Simulation summary

At the rev-vdW-DF2 level, the reaction Rh(hfac)(CO)2* + H* → Rh(CO)2* + Hhfac* on Rh(211) (Hhfac: hexafluoroacetylacetone (enol), hfac: hexafluoroacetylacetonate) (remark: this method missed its lab check; only an estimate, as no saddle converged) shows an activation energy relative to the separately adsorbed reactants of 0.89 eV.